Calculated properties

Compound	System	Theory	Remark	Result
Mo(110) surface with a 1/2 ML (2×1) oxygen overlayer in threefold sites	surface Mo atom (bonded to O and 10 Mo, and to Cl of the adsorbate; 1.1 Å below the adsorbate-free surface's top heavy atom; one of 2 alike) beside the adsorbed product of the step MoO2Cl2 → MoO2Cl* + Cl*, θ = 0.89 nm⁻²	r²SCAN+rVV10	the product may have lower forms	bond length Mo-O 2.08 Å; shortest bond length Mo-Mo 2.62 Å; longest bond length Mo-Mo 3.20 Å; bond length Mo-Cl (to the adsorbate) 2.64 Å
pristine Rh(111)	Mo atom (in Cl3MoO; bonded to O and 3 Cl, and to 3 Rh of the surface) of the adsorbed product of the step MoOCl4 → MoOCl3* + Cl*, θ = 1.01 nm⁻²	r²SCAN+rVV10	the product may have lower forms	bond length Mo-O 1.68 Å; shortest bond length Mo-Cl 2.41 Å; longest bond length Mo-Cl 2.63 Å; shortest bond length Mo-Rh (to the surface) 2.38 Å; longest bond length Mo-Rh (to the surface) 3.03 Å; height above the adsorbate-free surface's top heavy atom 2.2 Å